First-principles data

Crystal  System  Functional  Remark  Result
the reaction Al(C2H5)Br* → Al(C2H5)* + Br* on Al-terminated D023-ZrAl3(110)  -  rev-vdW-DF2  this method puts whole depositions too far uphill  reaction energy E_rxn, non-interacting separate adsorbates -0.10 eV
dissociation of adsorbed SiHCH3 into adsorbed SiCH3 and H on Mo/Si-terminated tetragonal MoSi2(110)  -  RPBE//rev-vdW-DF2  not checked against measurements  reaction energy E_rxn, non-interacting separate adsorbates 0.14 eV
uncovered β-Si3N4(0001)  reaction SiCl3* → SiCl2* + Cl* (further dissociation; following Si2Cl6 → SiCl3* + SiCl3*; the grafted Si is bonded to one N of the surface; SiCl3 = trichlorosilyl), 1.50 nm² surface cell  HSE06-D3(BJ)//r2SCAN+rVV10  not checked against measurements; the starting surface has a lower form  ΔE_rxn, product at the best site found -0.79 eV
borosilicate glass with an atomic ratio B:Si = 4:15 (modeled as Si30B8O72)  reaction Si-O + H2 → Si-H + H-O of one molecule with one Si-O bond, on average for 3 bonds taken as representative  PBE0-D3(BJ) on r2SCAN+rVV10 geometries  the same calculation in r2SCAN+rVV10 missed its lab check on reaction energies; the glass is a bond-switching model  energy of reaction from the separated gas molecule and glass, negative when energetically favored 1.30 eV